formula	symmetry	case	method	result
tetragonal potassium sodium lithium selenide KNaLi$_{2}$Se$_{2}$	No. 99	biaxially strained by -2% in the (001) plane	PBE+D3(BJ)	cell volume per atom 21.1 Å^3/atom
rhombohedral hafnium zirconium nitride Hf$_{2}$Zr$_{3}$N$_{5}$	No. 166	-	DFT (PBE)	lattice parameter a 3.236 Å; cell length c 39.63 Å; mass per unit volume 9.709 g cm⁻³; mean nearest-neighbour distance 2.275 Å
tetragonal In$_{5}$N$_{2}$Sb$_{3}$	No. 119	biaxially strained by +0.8% in the (001) plane	DFT (PBE)	lattice parameter a 4.173 Å; cell length c 30.98 Å; mass per unit volume 5.954 g cm⁻³; mean nearest-neighbour distance 2.511 Å; shortest N–X distance (X in the first shell) 2.314 Å; longest center-to-vertex distance in the N coordination polyhedron 2.331 Å
rhombohedral Ge$_{3}$Si$_{3}$N$_{8}$	No. 146	under uniaxial strain of +0.5% in the [0001] direction	HSE06@PBE	calculated energy gap 4.28 eV